First-principles data

Calculations on an O atom (bonded to 1 In, 1 Ga and 2 Zn; to 2 In and 2 Zn without the defect; 3.78 Å from the defect) at an O vacancy holding one H (charge -1; as H on metal; the missing O was bonded to 1 In, 1 Ga and 2 Zn; nearest metals Zn at 1.7 Å, Zn at 1.8 Å, Ga at 1.8 Å, In at 2.6 Å and Zn at 3.3 Å) in amorphous InGaZnO4 (cooled at 270 K/ps) with LAK on r2SCAN geometries (remark: such values missed their lab check; a learned potential made the glass; it may ionize in a larger cell; metals trap two of the electrons, and in HSE06 such forms are almost never as stable as charge +1) yield a quadrupole coupling C_Q of ¹⁷O of 2.31 MHz.